First-principles data

amorphous oxide of Ga and Zn in the atomic ratio 1:2, Zn atom (bonded to 5 O at 1.96 to 2.42 Å), quenched, defect-free, sample ID 7 | DFT (r2SCAN) (remark: such values missed their lab check; a learned potential made the glass) | quadrupole coupling C_Q of ⁶⁷Zn: -13.9 MHz | field-gradient asymmetry η: 0.80
amorphous oxide of Ga and Zn in the atomic ratio 1:1, Zn atom (with a share of the trapped electrons; neighbours O at 1.89 and 2.01 Å; nearest metal Ga at 2.32 Å; 2.31 Å from the defect) at interstitial H (charge -1; as a hydroxyl; nearest metals Zn at 2.3 Å, Zn at 2.4 Å, Ga at 2.6 Å, Zn at 2.9 Å and Ga at 2.9 Å) | DFT (r2SCAN) (remark: such values missed their lab check; a learned potential made the glass; metals trap two of the electrons; includes a lasting rearrangement of the glass) | quadrupole coupling C_Q of ⁶⁷Zn: 47.3 MHz | field-gradient asymmetry η: 0.67
amorphous oxide of In and Zn in the atomic ratio 1:3, Zn atom (bonded to 4 O; 3.15 Å from the defect) at two interstitial H from a split H2 (charge 0; as one H on metal and a hydroxyl; the metals nearest to either H are Zn at 1.6 Å, Zn at 1.7 Å, Zn at 2.5 Å, Zn at 2.5 Å and In at 2.7 Å) | HSE06 on r2SCAN geometries (remark: such values missed their lab check; a learned potential made the glass; includes a lasting rearrangement of the glass) | quadrupole coupling C_Q of ⁶⁷Zn: -12.8 MHz
amorphous mixed oxide of indium, gallium and zinc in the atomic proportions 2:1:3, Zn atom (bonded to 4 O at 1.94 to 2.09 Å), quenched, defect-free, sample ID 6 | HSE06 on r2SCAN geometries (remark: such values missed their lab check; a learned potential made the glass) | quadrupole coupling C_Q of ⁶⁷Zn: -12.9 MHz
amorphous oxide of In and Zn in the atomic ratio 1:5, Zn atom (bonded to 5 O at 2.00 to 2.16 Å), quenched, defect-free, sample ID 3 | HSE06 on r2SCAN geometries (remark: such values missed their lab check; a learned potential made the glass) | quadrupole coupling C_Q of ⁶⁷Zn: 19.2 MHz
amorphous oxide of Ga and Zn in the atomic ratio 1:5, Zn atom (bonded to 4 O; 3.95 Å from the defect) at interstitial H (charge -1; as a hydroxyl; nearest metals Zn at 2.2 Å, Zn at 2.3 Å, Zn at 2.3 Å, Zn at 2.4 Å and Zn at 2.5 Å) | DFT (r2SCAN) (remark: such values missed their lab check; a learned potential made the glass; it may ionize in a larger cell; metals trap two of the electrons, and in HSE06 such forms are almost never as stable as charge +1) | quadrupole coupling C_Q of ⁶⁷Zn: 21.2 MHz | field-gradient asymmetry η: 0.36
amorphous oxide of In and Zn in the atomic ratio 1:2, Zn atom (bonded to 4 O; 3.21 Å from the defect) at interstitial H (charge -1; as H on metal; nearest metals Zn at 1.6 Å, Zn at 1.7 Å, Zn at 3.2 Å, Zn at 3.2 Å and Zn at 3.2 Å) | DFT (r2SCAN) (remark: such values missed their lab check; a learned potential made the glass; usually not the lowest form at this charge) | quadrupole coupling C_Q of ⁶⁷Zn: 17.8 MHz | field-gradient asymmetry η: 0.18
amorphous In-Ga-Zn oxide (In:Ga:Zn = 1:3:6), Zn atom (bonded to 4 O at 1.92 to 2.05 Å) (the lower in coupling of 2 such), defect-free, quenched sample 7 | HSE06 on r2SCAN geometries (remark: such values missed their lab check; a learned potential made the glass; the sign means little, as η is near 1) | quadrupole coupling C_Q of ⁶⁷Zn: 21.6 MHz